Computed values

Formula & Space group & Case & Method & Magnetic moment [μB/atom] & expt. \\
\hline
Mn$_{6}$SSe$_{2}$Te$_{3}$ & Pm & on the lattice of Mg6SSe2Te3 & AM05 & 2.49 & - \\
RbVCl$_{3}$ (rubidium vanadium chloride) & P6$_{3}$/mmc & on the lattice of CsVCl3 & mBEEF & 0.60 & - \\
LiFeO$_{3}$ (lithium iron oxide) & R$\bar{3}$ & - & mBJ & 0.00 & - \\
CsOsF$_{6}$ (cesium osmium fluoride) & R$\bar{3}$ & +3% uniaxial strain along [1-100] & r2SCAN0 & 0.38 & - \\
Mn-Ga compound MnGa & P2$_{1}$3 & at 15 GPa & SCAN & 1.51 & - \\
Sn$_{2}$MnTe$_{4}$ (tin manganese telluride) & C2/m & - & MGGAC & 0.58 & - \\
Mn$_{3}$ZnC (manganese zinc carbide) & Pm$\bar{3}$m & +2.4% biaxial strain in the (110) plane, other dimensions held & r²SCAN & 2.03 & unstrained Mn3ZnC (perovskite, Pm-3m): saturation moment per atom 0.6 μB \\
MnRh & Pm-3m & - & r²SCAN & 2.07 & - \\